tetragonal Ca-Nb-Ru compound CaNbRu2 (No. 123) was studied in DFT-r2SCAN, where its mean Bader basin volume (Ca) equals 12.6 Å³, its mean Bader basin volume (Nb) equals 13.0 Å³ and its mean Bader basin volume (Ru) equals 22.4 Å³.
tetragonal Mg2Rh5B2Sb (No. 127) was studied in DFT-r2SCAN, where its mean Bader basin volume (Mg) equals 5.5 Å³, its mean Bader basin volume (Rh) equals 18.4 Å³, its mean Bader basin volume (B) equals 7.7 Å³ and its mean Bader basin volume (Sb) equals 16.8 Å³.
Within DFT-r2SCAN, hexagonal calcium nickel indium germanide (Ca3NiIn3Ge2) (No. 189) is found to have a mean Bader basin volume (Ca) of 14.1 Å³, a mean Bader basin volume (Ni) of 20.3 Å³, a mean Bader basin volume (In) of 25.5 Å³ and a mean Bader basin volume (Ge) of 31.0 Å³.
tetragonal Fe-Pd-Pt compound FePd6Pt2 (No. 136) was studied in DFT-r2SCAN, where its mean Bader basin volume (Fe) equals 10.1 Å³, its mean Bader basin volume (Pd) equals 14.7 Å³ and its mean Bader basin volume (Pt) equals 17.2 Å³.
InV(BF4)F2 (P1) was studied in r2SCAN+U+rVV10, where its mean Bader basin volume (In) equals 33.7 Å³, its mean Bader basin volume (V) equals 11.5 Å³, its mean Bader basin volume (B) equals 1.0 Å³ and its mean Bader basin volume (F) equals 15.3 Å³.
Within r2SCAN+rVV10, GaGeTe3 (Cmc21) is found to have a mean Bader basin volume (Ga) of 17.9 Å³, a mean Bader basin volume (Ge) of 18.4 Å³ and a mean Bader basin volume (Te) of 37.3 Å³.
Within DFT-r2SCAN, monoclinic lithium iron vanadium selenide (LiFeVSe3) (No. 11) is found to have a mean Bader basin volume (Li) of 4.2 Å³, a mean Bader basin volume (Fe) of 12.3 Å³, a mean Bader basin volume (V) of 10.5 Å³ and a mean Bader basin volume (Se) of 29.6 Å³.
Within DFT-r2SCAN, cubic plutonium tin carbide (Pu3SnC) (No. 221) is found to have a mean Bader basin volume (Pu) of 22.6 Å³, a mean Bader basin volume (Sn) of 37.2 Å³ and a mean Bader basin volume (C) of 13.5 Å³.
orthorhombic Hf-Pd-Ga compound HfPd2Ga2 (No. 59) was studied in DFT-r2SCAN, where its mean Bader basin volume (Hf) equals 14.7 Å³, its mean Bader basin volume (Pd) equals 18.6 Å³ and its mean Bader basin volume (Ga) equals 14.6 Å³.
Within DFT-r2SCAN, Mg4Bi (I4/m) is found to have a mean Bader basin volume (Mg) of 16.2 Å³ and a mean Bader basin volume (Bi) of 55.0 Å³.
Ca2IrGa6 (C2/m) was studied in DFT-r2SCAN, where its mean Bader basin volume (Ca) equals 13.5 Å³, its mean Bader basin volume (Ir) equals 25.9 Å³ and its mean Bader basin volume (Ga) equals 19.1 Å³.
Within DFT-r2SCAN, tetragonal Ta-W-Al compound TaWAl6 (No. 123) is found to have a mean Bader basin volume (Ta) of 24.2 Å³, a mean Bader basin volume (W) of 33.4 Å³ and a mean Bader basin volume (Al) of 10.8 Å³.
C10H24N2NiO6 (C2) was studied in r2SCAN+rVV10, where its mean Bader basin volume (N) equals 12.2 Å³, its mean Bader basin volume (H) equals 5.7 Å³, its mean Bader basin volume (Ni) equals 9.0 Å³, its mean Bader basin volume (C) equals 7.7 Å³ and its mean Bader basin volume (O) equals 17.0 Å³.
Within r2SCAN+rVV10, Ba2MgGa (R3m) is found to have a mean Bader basin volume (Ba) of 48.2 Å³, a mean Bader basin volume (Mg) of 18.9 Å³ and a mean Bader basin volume (Ga) of 55.7 Å³.
La2Au6In (P-3m1) was studied in DFT-r2SCAN, where its mean Bader basin volume (La) equals 21.4 Å³, its mean Bader basin volume (Au) equals 23.8 Å³ and its mean Bader basin volume (In) equals 18.3 Å³.
BiCmBr6 (C2) was studied in r2SCAN+rVV10, where its mean Bader basin volume (Bi) equals 21.7 Å³, its mean Bader basin volume (Cm) equals 20.1 Å³ and its mean Bader basin volume (Br) equals 39.8 Å³.